{"formula": "CsMgAgS₂", "sg": "Cmme", "xc": "HSE06 hybrid DFT", "a [Å]": 6.288, "b lattice parameter [Å]": 14.37, "unit-cell parameter c [Å]": 6.262, "theoretical density [g/cm^3]": 3.864, "average nearest-neighbor distance [Å]": 2.638, "min. S–1NN distance [Å]": 2.376}
{"formula": "Ba2LiAuO4", "sg": "P4/mmm", "xc": "SevenNet-l3i5 (machine-learned potential)", "remark": "without LO-TO splitting", "top zone-centre optical mode [cm-1]": 510}
{"formula": "Fe3Sn2Pb", "sg": "P-6m2", "xc": "DFT-LDA", "remark": "doubtful: it includes the strain energy of another functional's geometry", "enthalpy of formation [eV per atom]": 0.21}
{"formula": "Cs₂NaRhF₆", "sg": "Fm-3m", "case": "ε_biax = +4.5% in the (001) plane, all other strains zero", "xc": "r2SCAN meta-GGA", "E(ε) − E(0) [meV/atom]": 16.95, "⟨σ_∥⟩ (tension positive) [GPa]": 3.124}